First-principles data

* PdFeOTe in P4/nmm, uniaxial strain ∥ [110]: -0.5%: MACE-MPA-0 (machine-learned potential) (remark: doubtful: this method may have relaxed the cell to another structure than the given one) mean atomic volume 17.4 Å³ per atom
* SrPdAu₄ in F4̄3m: WC mean atomic volume 19.8 Å³ per atom
* Ga₇PAs₄Sb₂ in R3m: r2SCAN mean atomic volume 24.1 Å³ per atom
* Pb₂ZnI₆ in P3̄1m: HSE06+D3 mean atomic volume 41.1 Å³ per atom